gaseous Ag2(thd)2(PEt3)2 in the saturated vapor over solid Ag2(thd)2(PEt3)2, molecular crystal, space group P-1, 2 formula units per primitive cell
functional: r2SCAN+rVV10//rev-vdW-DF2
remark: the same calculation in rev-vdW-DF2 missed its lab check on differences between like compounds; melting and decomposition are ignored; a very soft mode may overstate the entropy and pressure
molar fraction at a saturation vapour pressure of 1 Torr: 0.00034

SiH2Cl2 adsorbed on Ge(100)-(2×1), with one SH and one H on each dimer, and every SH on the same side of the row, coverage 0.78 per nm², intact
functional: r2SCAN+rVV10
remark: not checked against measurements
E<sub>ads</sub> (negative for stable adsorption): -0.38 eV